Computed values

## Sb8Se6Te5S, ultrathin sheet
HSE06 results
remark: doubtful: it includes the strain energy of another functional's geometry
alloy formation energy referenced to the corresponding Sb4Se3Te3 and Sb4Se3S3 sheets: 2.170 meV/atom

## Sb8Se6TeS5, ultrathin sheet
HSE06 results
remark: doubtful: it includes the strain energy of another functional's geometry
alloy formation energy referenced to the corresponding Sb4Se3Te3 and Sb4Se3S3 sheets: 7.168 meV/atom